Simulation summary

| formula | symmetry | system | theory | remark | result |
|---|---|---|---|---|---|
| Ca4Zn3In | I4/mmm | - | LDA | doubtful | DOS within ~0.4 eV of E_F 0.651 states/eV per atom |
| D019 Fe3Ga | P63/mmc | (10-10) surface, 8.8 Å film | GAM | - | magnetic moment 1.90 μB per atom |
| NaCNS | Pnma | (110) surface, 9.6 Å film | r2SCAN | - | electron affinity 1.58 eV |
| tetragonal Ag₃Hg₂In₃Se₈ | P4̄, No. 81 | - | LDA | doubtful: it includes the strain energy of another functional's geometry | E_form -0.29 eV atom⁻¹ |